Simulation summary

compound; space group; case; functional; remark; result
orthorhombic ordered Sn0.5Ge0.5Se0.5Te0.5; Pmc2_1, no. 26; -; r2SCAN meta-GGA; -; m_e* 0.18 m0
GeTiO3; -; Sb dopant on a Ge site in a sheet, 25% Sb-doped; DFT (PBEsol); doubtful; conduction band minimum below the vacuum level 3.4 eV
cubic Co3Mo(111) slab; Pm-3m, no. 221; 8.2 Å slab; DFT (PBEsol); -; magnetic moment 0.3 μB per atom
chalcopyrite MgSiN2; I-42d; neutral Si-on-N antisite, 32-atom cell; PBE0; -; "computed energy separation between the highest filled and lowest empty states 1.570 eV; cell spin magnetic moment 1 μB; largest atomic spin magnetic moment 0.248 μB"